| compound | space group | case | functional | remark | result |
|---|---|---|---|---|---|
| adlayer of MoCp on Mo/N-terminated β-Mo2N(001) | - | 1.62 nm² cell | rev-vdW-DF2 | - | φ (coverage 3.7 nm⁻²) 3.57 eV; Bader net charge per adsorbed species (mean) at 3.7/nm² 0.06 e; φ (coverage 4.3 nm⁻²) 3.46 eV; Bader net charge per adsorbed species (mean) at 4.3/nm² 0.02 e; φ (coverage 4.9 nm⁻²) 3.82 eV; Bader net charge per adsorbed species (mean) at 4.9/nm² 0.06 e |
| CoSi | P2_13, No. 198 | free-standing [110] nanowire (d = 0.81 nm), 30 atoms per repeat, as Co15Si15 | RPBE on rescaled r2SCAN geometries | this method missed its lab check on elements' work functions | workfunction ϕ 4.46 eV |
| Ag on Pd(111) in pseudomorphic registry | - | 2 monolayers | r2SCAN+rVV10 | the program warned about an electronic state; the slab's magnetism may be an artefact | vacuum level relative to the Fermi level 4.64 eV; shortest bond from the contact layer to a substrate Pd atom 2.81 angstrom; atoms-in-molecules (AIM) charge per atom of the first layer 0.08 e; unsigned Hirshfeld spin moment per atom in the outermost layer 0.01 μB; d-band center (ε_d) of the topmost layer relative to E_F -4.61 eV |
| Al | Fm-3m | free-standing 1.15 nm thick (111) film, 5 atomic layers, with 7.3 H atoms/nm² adsorbed in an ordered layer on the top face | DFT (r2SCAN) | this method missed its lab check on elements' work functions; the adsorbed layer is unstable against desorbing as molecules | WF (avg. of top and bottom faces) 4.01 eV |
| coherent Hf/MgO(100) film-substrate system, with Hf strained to the bare substrate | - | 1 monolayer | r2SCAN+rVV10 | - | vacuum level relative to the Fermi level 4.13 eV; shortest bond from the contact layer to a substrate O atom 2.27 angstrom; unsigned Hirshfeld spin moment per atom in the outermost layer 1.20 μB; d-band center (ε_d) of the topmost layer relative to E_F 1.35 eV |
| an adlayer of atomic N on Ru(10-15) | - | 1.35 nm² cell | rev-vdW-DF2 | - | φ (coverage 0.7 nm⁻²) 4.96 eV; Bader net charge per adsorbed species (mean) at 0.7/nm² -0.88 e; φ (coverage 3.0 nm⁻²) 5.33 eV; Bader net charge per adsorbed species (mean) at 3.0/nm² -0.87 e; φ (coverage 5.9 nm⁻²) 5.65 eV; Bader net charge per adsorbed species (mean) at 5.9/nm² -0.85 e |
| CH3C* on Mo(321) | - | 1.11 nm² cell | rev-vdW-DF2 | - | φ (coverage 9.9 nm⁻²) 3.48 eV; Bader net charge per adsorbed species (mean) at 9.9/nm² -0.85 e; φ (coverage 10.8 nm⁻²) 3.42 eV; Bader net charge per adsorbed species (mean) at 10.8/nm² -0.85 e |
| adlayer of NiCp on Ni(111) | - | 1.32 nm² cell | rev-vdW-DF2 | - | φ (coverage 3.8 nm⁻²) 4.22 eV; Bader net charge per adsorbed species (mean) at 3.8/nm² -0.04 e; φ (coverage 4.5 nm⁻²) 3.94 eV; Bader net charge per adsorbed species (mean) at 4.5/nm² -0.13 e; φ (coverage 5.3 nm⁻²) 4.38 eV; Bader net charge per adsorbed species (mean) at 5.3/nm² -0.08 e |
| O adsorbed on clean Pt(111), coverage 22.5 nm⁻² | - | 0.80 nm² cell | RPBE//r2SCAN+rVV10 | a rebuilt layer, which a real surface needn't reach; r2SCAN+rVV10 missed its lab check on level shifts; r2SCAN+rVV10's magnetism here may be an artefact | vacuum level relative to the Fermi level 5.87 eV; ΔWF vs. unmodified surface 0.37 eV |
| vanadium film strained to the in-plane lattice constant of fcc Co(111) | - | 1 monolayer | r2SCAN+rVV10 | - | vacuum level relative to the Fermi level 5.39 eV; shortest bond from the contact layer to a substrate Co atom 2.60 angstrom; atoms-in-molecules (AIM) charge per atom of the first layer 0.23 e; unsigned Hirshfeld spin moment per atom in the outermost layer 0.53 μB; d-band center (ε_d) of the topmost layer relative to E_F 0.61 eV |
| pseudomorphic Ti on Au(110) | - | 1 monolayer | r2SCAN+rVV10 | - | vacuum level relative to the Fermi level 3.83 eV; shortest bond from the contact layer to a substrate Au atom 2.68 angstrom; atoms-in-molecules (AIM) charge per atom of the first layer 1.12 e; unsigned Hirshfeld spin moment per atom in the outermost layer 1.52 μB; d-band center (ε_d) of the topmost layer relative to E_F 0.63 eV |
| NH adlayer on Si-terminated TiSi2 (C54) (111) | - | 1.36 nm² cell | rev-vdW-DF2 | the surface itself rearranges; a forced packing, past saturation | φ (coverage 16.9 nm⁻²) 3.89 eV; Bader net charge per adsorbed species (mean) at 16.9/nm² -1.41 e |
| adlayer of atomic Mo on Mo/Si-terminated tetragonal MoSi2(110) | - | 1.25 nm² cell | rev-vdW-DF2 | lies above a mixture of thinner and denser layers in rev-vdW-DF2 | φ (coverage 8.8 nm⁻²) 4.65 eV; Bader net charge per adsorbed species (mean) at 8.8/nm² 0.03 e; φ (coverage 11.2 nm⁻²) 4.83 eV; Bader net charge per adsorbed species (mean) at 11.2/nm² 0.03 e; φ (coverage 12.8 nm⁻²) 5.03 eV; Bader net charge per adsorbed species (mean) at 12.8/nm² 0.03 e |
| Os | P6_3/mmc, No. 194 | free-standing [10-10] nanowire (d = 1.16 nm), 36 atoms per repeat | RPBE on rescaled r2SCAN geometries | this method missed its lab check on elements' work functions | workfunction ϕ 4.64 eV |
| Ru on Os(0001) in pseudomorphic registry | - | 1 monolayer | r2SCAN+rVV10 | - | vacuum level relative to the Fermi level 5.03 eV; shortest bond from the contact layer to a substrate Os atom 2.59 angstrom; atoms-in-molecules (AIM) charge per atom of the first layer -0.05 e; unsigned Hirshfeld spin moment per atom in the outermost layer 0.00 μB; d-band center (ε_d) of the topmost layer relative to E_F -1.64 eV |
| Ag | Fm-3m | free-standing 0.47 nm thick (111) film, 2 atomic layers | DFT (r2SCAN) | this method missed its lab check on elements' work functions | workfunction ϕ 4.57 eV |